With r²SCAN + dilute-defect thermodynamics, we obtain for Ru2Si (space group Pnma) (0.2 at.% excess Ru) (remark: this method missed its lab check on diffusion in compounds; a lower path may exist) an effective activation energy at 300 °C of diffusion by the Ru antisite-vacancy pair, formation plus migration (along a) of 5.15 eV, an effective activation energy at 300 °C of diffusion by the Si antisite-vacancy pair, formation plus migration (along a) of 5.16 eV, an effective activation energy at 300 °C of diffusion by the divacancy, formation plus migration (along a) of 5.25 eV, an effective activation energy at 300 °C of diffusion by the Ru interstitial, formation plus migration (along a) of 4.42 eV and an effective activation energy at 300 °C of diffusion by the Si interstitial, formation plus migration (along a) of 4.70 eV.